Simulation summary

crystal; space group; functional; remark; energy relative to the Pmc21 order [meV/atom]
MgZnSe2; P1; PET-MAD-S 1.6 (machine-learned potential); -; 2.648
Ti2PtSiGe; I4/m; HISS+SOC; doubtful: it includes the strain energy of another functional's geometry; 9.944
monoclinic Ca2 Ge1 Mg2 Si1; #11; MACE-MPA-0 (machine-learned potential); -; 0.420
monoclinic ordered InAs0.5Sb0.5; #8; HSE06; doubtful: it includes the strain energy of another functional's geometry; 8.526
orthorhombic Co2 Cu1 Nb1 Ti1; #40; LDA; doubtful: it includes the strain energy of another functional's geometry; -2.991
orthorhombic ordered Mg0.5Cd0.5S; #31; HSE06; -; 1.786